Calculated properties

[DFT (r2SCAN)] MgNiIn5 (P4/mmm): mean Bader charge (Mg) = 1.50 e, mean Bader charge (Ni) = -0.51 e, mean Bader charge (In) = -0.20 e
[r2SCAN+U] CoCrRuO6 (P42nm): mean Bader charge (Co) = 1.59 e, mean Bader charge (Cr) = 2.05 e, mean Bader charge (Ru) = 2.11 e, mean Bader charge (O) = -0.96 e
[r2SCAN+rVV10] K2Sc2HfTe6 (C2/m): energy above hull = 7 meV/atom, cohesive energy = 4.25 eV/atom, density = 4.96 g/cm³, formation energy with spin-orbit coupling = -1.333 eV/atom
[DFT (r2SCAN)] tristrontium diarsenate (P21/c): distance to the next valence band = 0.00 eV